Calculated properties

formula & case & functional & remark & result \\
\hline
Y_Ru in a-Ru$_{50}$Ta$_{50}$ & arithmetic mean over sites & r2SCAN meta-GGA & not checked against measurements; a learned potential made the glass; only 2 sites gave a value & substitutional formation energy referenced to bulk Y and bulk Ru 2.13 eV \\
In_Mo in Mo(110) (site depth 4.4 Å) & - & rev-vdW-DF2 & this method missed its lab check on pure metals & E$_{form}$(In_Mo) with respect to InH$_{3}$(g) − 3/2 H$_{2}$(g) and solid Mo -1.10 eV \\
Mg_Ti in a-TiSi & arithmetic mean over sites & PBEsol on r²SCAN geometries & not checked against measurements; a learned potential made the glass & substitutional formation energy referenced to bulk Mg and bulk Ti 1.35 eV \\
P in place of one Cu atom in the top plane of the Cu(111) surface & - & BEEF-vdW on rescaled rev-vdW-DF2 geometries & the same calculation in rev-vdW-DF2 missed its lab check on pure metals & E$_{form}$(P_Cu) with respect to PH$_{3}$(g) − 3/2 H$_{2}$(g) and solid Cu -0.68 eV; ΔE$_{seg}$ (this site minus the equivalent site at 4.1 Å depth) -0.72 eV \\
W_Pd in Pd(100) (site depth 1.9 Å) & - & BEEF-vdW on rescaled rev-vdW-DF2 geometries & the same calculation in rev-vdW-DF2 missed its lab check on pure metals & substitution energy of W for Pd relative to bulk W and bulk Pd -1.32 eV; ΔE$_{seg}$ (this site minus the equivalent site at 3.9 Å depth) -0.10 eV \\
I_Rh in Rh(100) (site depth 3.7 Å) & - & rev-vdW-DF2 & this method missed its lab check on pure metals & substitution energy ΔE$_{sub}$ (I source: HI gas minus 0.5 H$_{2}$, Rh sink: solid Rh) 2.20 eV \\
W_Nb in a-NbN & arithmetic mean over sites & r2SCAN meta-GGA & not checked against measurements; a learned potential made the glass & substitutional formation energy referenced to bulk W and bulk Nb 1.79 eV \\
single Pd_Si defect 2.5 Å beneath the Si-terminated t-MoSi$_{2}$(112) surface & - & rev-vdW-DF2 & this method missed its lab check on pure metals & substitution energy of Pd for Si relative to bulk Pd and bulk Si 1.70 eV; ΔE$_{seg}$ (this site minus the equivalent site at 4.4 Å depth) -0.46 eV \\
Ag-substituted NiAl(110) (one Al replaced in the terminating Al/Ni plane) & - & r²SCAN+rVV10 on rescaled rev-vdW-DF2 geometries & the same calculation in rev-vdW-DF2 missed its lab check on pure metals & substitution energy of Ag for Al relative to bulk Ag and bulk Al 1.50 eV; ΔE$_{seg}$ (this site minus the equivalent site at 4.2 Å depth) -0.41 eV \\
P in place of one Al atom in the top plane of the Al/Ir-terminated IrAl(110) surface & - & BEEF-vdW on rescaled rev-vdW-DF2 geometries & the same calculation in rev-vdW-DF2 missed its lab check on pure metals & E$_{form}$(P_Al) with respect to PH$_{3}$(g) − 3/2 H$_{2}$(g) and solid Al 0.87 eV; ΔE$_{seg}$ (this site minus the equivalent site at 4.4 Å depth) -1.75 eV \\
one P atom filling a single Mo vacancy 1.5 Å beneath the Si-terminated (110) facet of Mo$_{3}$Si & optimized geometry has P off its nominal site & rev-vdW-DF2 & this method missed its lab check on pure metals & E$_{form}$(P_Mo) with respect to PH$_{3}$(g) − 3/2 H$_{2}$(g) and solid Mo -0.09 eV; ΔE$_{seg}$ (this site minus the equivalent site at 4.1 Å depth) -0.74 eV \\
NiSi(111) slab with one P atom substituted at the Ni site 4.0 Å below its Ni/Si-terminated surface & indices refer to a cell with b < a < c & r²SCAN+rVV10 on rescaled rev-vdW-DF2 geometries & the same calculation in rev-vdW-DF2 missed its lab check on pure metals & substitution energy of P for Ni (P referenced to gas-phase PH$_{3}$ minus 3/2 H$_{2}$, Ni to ferromagnetic bulk Ni) 2.59 eV \\
Sb substituting for one Co atom at a depth of 0.2 Å in Al/Co-terminated CoAl(110) & optimized geometry has Sb off its nominal site & rev-vdW-DF2 & this method missed its lab check on pure metals & substitution energy of Sb for Co (Sb referenced to gas-phase SbH$_{3}$ minus 3/2 H$_{2}$, Co to ferromagnetic bulk Co) -1.61 eV; ΔE$_{seg}$ (this site minus the equivalent site at 4.1 Å depth) -4.70 eV \\
Ti-doped stepped Ir(211) (one dopant atom on the Ir site 0.7 Å below the surface) & - & rev-vdW-DF2 & this method missed its lab check on pure metals & substitution energy of Ti for Ir relative to bulk Ti and bulk Ir -2.70 eV; ΔE$_{seg}$ (this site minus the equivalent site at 4.6 Å depth) -0.18 eV \\
Cu in place of one Ta atom 1.3 Å below the Al-terminated Al3Ta(110) surface & Cu relaxes off the site & rev-vdW-DF2 & this method missed its lab check on pure metals & substitution energy of Cu for Ta relative to bulk Cu and bulk Ta 1.37 eV; ΔE$_{seg}$ (this site minus the equivalent site at 4.0 Å depth) -0.10 eV \\
I in place of one Si atom 4.2 Å below the Si-terminated TaSi2(10-12) surface & - & rev-vdW-DF2 & this method missed its lab check on pure metals & substitution energy ΔE$_{sub}$ (I source: HI gas minus 0.5 H$_{2}$, Si sink: solid Si) 3.53 eV \\